Calculated properties

NaHoTe2 [R-3m, rhombohedral] | r²SCAN+rVV10 | volume: 30.7 Å³ per atom
HfSn2 [P6222], (10-10) surface | r2SCAN | surface energy: 1.20 J/m²
P4S4 [P21/c] | r²SCAN+rVV10 | density: 2.27 g/cm³ | energy above competing phases: 23 meV/atom | cohesive energy: 3.47 eV/atom; vs experiment: P4S4 (phase not stated): density = 2.22 g/cm³ (298 K)
BaCdSbF [P4/nmm, tetragonal] | DD-RSH-CAM with spin-orbit coupling | theoretical band gap: 0.92 eV